DFT results

crystal	symmetry	system	theory	remark	result
CaHg2	P6/mmm	-	r²SCAN+rVV10	-	rigidity modulus 22 GPa; E 58 GPa
LaGd3Mo6O24 (lanthanum gadolinium molybdenum oxide)	P1, no. 1	-	r2SCAN	the magnetic order is undecided	highest magnetic moment on any atom 6.89 μ_B; saturation magnetisation μ_0M_s 0.51 T; ferromagnetic stabilization energy relative to the lowest competing magnetic order 0.0 meV per magnetic atom
spinel Lu2MgSe4	-	-	r²SCAN+rVV10	-	average volume per atom 26.5 Å³ per atom
Co2NbGa intermetallic	Fm-3m, no. 225	-	r²SCAN, from the Fermi surface	-	mean intraband plasma frequency 3.07 eV
TiWRe2	Fm-3m	-	LDA	-	average volume per atom 14.6 Å³ per atom
Mg2HgTe3 (magnesium mercury telluride)	Cc, no. 9	-	HSE06	-	theoretical direct band gap 2.08 eV; bandgap calculated with spin–orbit coupling (SOC) 1.80 eV
HoCuAl intermetallic	P-62m, no. 189	-	r2SCAN	-	E_form -0.51 eV atom⁻¹
10H-SiC	P3m1	interstitial Be	the study of a defect (r²SCAN, against HSE06's band edges)	-	defect formation enthalpy at mid-gap EF under the growth conditions most favourable to the defect 2.03 eV; interstitial E_f at EF = Eg/2 (elemental chemical potential) 1.90 eV
UCoGe (uranium cobalt germanide)	Pnma, no. 62	(101) surface plane	r2SCAN	-	meta-GGA (r2SCAN) adsorption energy for *C 1.774 eV; r2SCAN-calculated adsorption energy E_ads for CH3 0.25 eV; E_ads(C) − E_ads(CH3) (r²SCAN) 1.53 eV
orthorhombic dysprosium aluminate	-	-	r2SCAN	-	average volume per atom 10.1 Å³ per atom
Nb2Mo intermetallic	I4/mmm, no. 139	(116) surface plane	r2SCAN	-	E_vac − EF 3.76 eV
Ag2BeSiO4	Pca21	-	r2SCAN	-	crystal density 5.92 g cm⁻³; energy above the convex hull of competing phases 26 meV atom⁻¹; cohesive energy 5.11 eV atom⁻¹
Fe5Al8 intermetallic	I-43m, no. 217	(110) surface plane	the study of adsorption in BEEF-vdW (on RPBE's structures)	-	BEEF-vdW ensemble spread of the N* binding energy 0.46 eV
MnPdTe4 (manganese palladium telluride)	C2/m, no. 12	-	r2SCAN	-	E_form -0.34 eV atom⁻¹
ordered Hf0.75Zr0.25N	P63/mmc, no. 194	Ni_i center	r2SCAN	with one N atom pushed out of its site	volume occupied by a single inserted Ni atom 20.7 Å^3
ScZr2In intermetallic	I4/mmm, no. 139	-	r²SCAN+rVV10	-	crystal density 6.38 g cm⁻³; energy above the convex hull of competing phases 31 meV atom⁻¹; cohesive energy 5.01 eV atom⁻¹; N(EF) 0.73 per eV per atom